Simulation summary

DFT (PBEsol) gives Fe3Ge(110) (Fm-3m, cubic) (t_film = 4.0 Å) a surface energy of 2.1 J/m².

hybrid DFT (HSE06) predicts that neutral S_Se (site 1 of 3) in Pb8Sn2S5Se5 (P-1, triclinic) (40 atoms per supercell, pure elements as reference) (remark: doubtful: it includes the strain energy of another functional's geometry) has an E_f of 0.1 eV.

DFT (PBEsol) gives neutral Pt_Pd (site 2 of 2) in Ba8Pt2Pd3 (C2/m, monoclinic) (26 atoms per supercell, pure elements as reference) an E_f of -0.6 eV.

As measured, MgTiO3 (geikielite, R-3) has a band gap of 3.7 eV. PBEsol0 gives LiNbO3-type magnesium titanate a theoretical largest gap near EF of 5.873 eV and a theoretical electronic gap between occupied and empty levels of 5.873 eV.

DFT (LDA) predicts that AgSnBi(100) (I4mm, tetragonal) (t_film = 6.7 Å) (remark: doubtful) has a density of states within about 0.2 eV of the Fermi energy of 0.476 states/eV per atom.

DFT (r2SCAN) gives BaIn4Ge2 (P4_2/mnm, tetragonal) a formation energy per atom of -0.2 eV atom⁻¹.

DFT (r2SCAN) gives Mg2BeHg9S6Te6 (Cm, monoclinic) a mixing energy relative to BeHg3S2Te2 and MgHg3S2Te2 in the R3m structure of -4.687 meV per atom.

optPBE-vdW gives PbNbF6 (Fm-3m, cubic) (remark: doubtful: a missing or small moment may come from starting with too little spin, or none) a density of states within about 0.2 eV of the Fermi energy of 1.862 states/eV per atom.

MEAM (force field) predicts that Fe3Co2(110) (P4/mmm, tetragonal) (t_film = 5.9 Å) has a surface energy of 2.4 J/m².

DFT (r2SCAN) predicts that neutral Vac_Sb (6-fold site) in kagome potassium vanadium antimonide (cell size N_atoms = 27) has a density of states within about 0.4 eV of the Fermi energy of 0.560 states/eV per atom.

hybrid DFT (HSE06) predicts that Sc3IrGa5(10-10) (P-62m, hexagonal) (t_film = 17.1 Å) (remark: doubtful: it includes the strain energy of another functional's geometry) has a surface energy of 1.7 J/m².

DFT (r2SCAN) predicts that CuAgCdGeSe2Te2 (P1, triclinic) has a mixing energy relative to Ag2CdGeSe2Te2 and Cu2CdGeSe2Te2 in the C2 structure of -0.035 meV per atom.